Simulation summary

When Ba4Hg2BiAsSb2 in Pm is calculated with PET-OMAD-S (machine-learned potential), the bulk modulus is 29 GPa.
When Ti2V2C3N in Cmmm is calculated with BEEF-vdW, the enthalpy of formation is -0.82 eV/atom.
When In1 Ni1 Pd1 Sc1 in F-43m is calculated with BLYP, the electronic DOS in a window of about ±0.2 eV centered on the Fermi energy is 0.605 states/eV per atom and the Fermi velocity averaged over the Fermi surface is 5.299 10⁵ m/s.
When Cd4 Mg1 S5 in I-4m2 is calculated with SevenNet-l3i5 (machine-learned potential), the polycrystalline shear modulus in the Voigt-Reuss-Hill approximation is 15.50 GPa, the aggregate Young's modulus Y (VRH) is 42.31 GPa, the C<sub>11</sub> is 77.43 GPa, the C<sub>12</sub> is 32.85 GPa, the C<sub>13</sub> is 46.21 GPa and the C<sub>33</sub> is 64.02 GPa.